Simulation summary

harmonic transition-state theory on r2SCAN+rVV10//rev-vdW-DF2 run on reaction MoH2Cp2* → MoH2(cyclo[CCHCHCHCH])(Cp)* + H* on Mo(110) precovered with 1.7 (Cp) per nm², simulation cell of 1.75 nm² in the surface plane (remark: the same calculation in rev-vdW-DF2 missed its lab check on clean surfaces' barriers; an adsorbate's ring lies on the surface, and has nearly left its metal; may be too fast, as any rise to the separated fragments isn't counted) finished: log10 of the forward rate constant in s⁻¹ (200 °C) = 3.7, log10 of the forward rate constant in s⁻¹ (300 °C) = 5.3, log10 of the forward rate constant in s⁻¹ (400 °C) = 6.5
harmonic transition-state theory on optB88-vdW//rev-vdW-DF2 run on reaction Ru(cymene)(chd)* → Ru(cymene)* + chd* on Ru(0001) precovered with 10.1 H per nm², 1.59 nm² cell, chd: 1,3-cyclohexadiene, cymene: p-cymene (remark: the same calculation in rev-vdW-DF2 missed its lab check on clean surfaces' barriers; the layer rearranges into a higher form than its reference, and a lower one may exist; the search may have missed a lower arrangement of the layer; the path may rise further; only an estimate, as no saddle converged; may be too fast, as any rise to the separated fragments isn't counted) finished: log10 of the forward rate constant in s⁻¹ (200 °C) = 1.4, log10 of the forward rate constant in s⁻¹ (300 °C) = 3.4, log10 of the forward rate constant in s⁻¹ (400 °C) = 4.9
harmonic transition-state theory on r2SCAN+rVV10//rev-vdW-DF2 run on the reaction RuCl(CO)2* → Ru(CO)2* + Cl* on Al/Ru-terminated RuAl(110) (remark: the same calculation in rev-vdW-DF2 missed its lab check on barriers; the slab's lower magnetic state isn't used) finished: log10 of the forward rate constant in s⁻¹ (200 °C) = 7.6, log10 of the forward rate constant in s⁻¹ (300 °C) = 8.5, log10 of the forward rate constant in s⁻¹ (400 °C) = 9.0, log10 of the backward rate constant in s⁻¹ (300 °C, per site at unit coverages) = 8.7
harmonic transition-state theory on r2SCAN+rVV10//rev-vdW-DF2 run on SiCl3OCH(CH2N(CH3)2)(CH3)* → dmap* + SiCl3* over NiSi(010), Ni/Si termination, axes b < a < c, dmap: 1-dimethylamino-2-propoxide (remark: the same calculation in rev-vdW-DF2 missed its lab check on barriers; the surface itself rearranges; it probably has a faster way to split; only an estimate, as no saddle converged) finished: log10 of the forward rate constant in s⁻¹ (200 °C) = 2.4, log10 of the forward rate constant in s⁻¹ (300 °C) = 4.1, log10 of the forward rate constant in s⁻¹ (400 °C) = 5.3, log10 of the backward rate constant in s⁻¹ (300 °C, per site at unit coverages) = -5.7, log10 of the reaction probability per collision from the gas (300 °C) = -0.9
harmonic transition-state theory on RPBE//rev-vdW-DF2 run on the reaction SiH3CH3* → SiH2CH3* + H* on Si-terminated CoSi2(111) precovered with 6.3 CH2CHCH2 per nm², 1.12 nm² cell (remark: the surface itself rearranges; the search may have missed a lower arrangement of the layer; no saddle was found on the path; the reactant is unbound in this method, so this means little) finished: log10 of the forward rate constant in s⁻¹ (200 °C) = -16.9, log10 of the forward rate constant in s⁻¹ (300 °C) = -11.9, log10 of the forward rate constant in s⁻¹ (400 °C) = -8.4
harmonic transition-state theory on RPBE//rev-vdW-DF2 run on step cyclo[CH(SiI2)CHCHCHCH]* → cyclo[CH(SiI)CHCHCHCH]* + I* on silicon-terminated C49-TiSi2(021) (axes a < c < b) finished: log10 of the forward rate constant in s⁻¹ (200 °C) = 13.0, log10 of the forward rate constant in s⁻¹ (300 °C) = 13.1, log10 of the forward rate constant in s⁻¹ (400 °C) = 13.1, log10 of the backward rate constant in s⁻¹ (300 °C, per site at unit coverages) = 1.8
harmonic transition-state theory on RPBE//rev-vdW-DF2 run on reaction Ir(hfac)(CO)2* → Ir(hfac)(CO)* + CO* on Ir(111) precovered with 1.2 hfac per nm², 1.61 nm² cell, hfac: hexafluoroacetylacetonate (remark: may be too fast, as any rise to the separated fragments isn't counted) finished: log10 of the forward rate constant in s⁻¹ (200 °C) = -1.3, log10 of the forward rate constant in s⁻¹ (300 °C) = 1.0, log10 of the forward rate constant in s⁻¹ (400 °C) = 2.7, log10 of the reaction probability per collision from the gas (300 °C, if the layer doesn't block it) = -14.3
harmonic transition-state theory on optB88-vdW//rev-vdW-DF2 run on N(CH3)2* → CH3NCH2* + H* on the Mo/Si-terminated (110) surface of tetragonal MoSi2 (remark: the same calculation in rev-vdW-DF2 missed its lab check on barriers) finished: log10 of the forward rate constant in s⁻¹ (200 °C) = 3.2, log10 of the forward rate constant in s⁻¹ (300 °C) = 4.7, log10 of the forward rate constant in s⁻¹ (400 °C) = 5.8, log10 of the backward rate constant in s⁻¹ (300 °C, per site at unit coverages) = 2.5